formula  space group  system  functional  result
indium monophosphide  F4̄3m  pure shear stress on the (111) plane in the [1̄1̄2] direction  DFT-r2SCAN  strain along the plane normal under 1.4% shear 0.0 %; strain along the plane normal under 3.5% shear 0.0 %; strain along the plane normal under 7% shear 0.1 %; strain along the plane normal under 10.5% shear 0.2 %; strain along the plane normal under 14% shear 0.4 %; strain along the plane normal under 17.5% shear 0.7 %
aluminium  Fm3̄m  shear plane (111), shear direction [112̄], constant isotropic confining pressure 8 GPa, all other stresses relaxed, stress and strain zeroed after pressurization  DFT-r2SCAN  strain along the plane normal under 1.4% shear 0.0 %; strain along the plane normal under 3.5% shear 0.1 %; strain along the plane normal under 7% shear 0.4 %; strain along the plane normal under 10.5% shear 0.9 %; strain along the plane normal under 14% shear 1.4 %
aluminium nitride  P6₃mc  wurtzite-type, sheared along [11̄00] on (0001) with the remaining stresses relaxed to zero  DFT-r2SCAN  strain along the plane normal under 1.4% shear 0.0 %; strain along the plane normal under 3.5% shear 0.1 %; strain along the plane normal under 7% shear 0.3 %; strain along the plane normal under 10.5% shear 0.6 %; strain along the plane normal under 14% shear 0.9 %; strain along the plane normal under 17.5% shear 1.3 %
gallium monoarsenide  F4̄3m  pure shear stress on the (110) plane in the [11̄0] direction  DFT-r2SCAN  strain along the plane normal under 21% shear -2.1 %; strain along the plane normal under 24.5% shear -2.9 %; strain along the plane normal under 28% shear -3.9 %; strain along the plane normal under 31.5% shear -5.0 %; strain along the plane normal under 35% shear -6.3 %; strain along the plane normal under 38.5% shear -7.5 %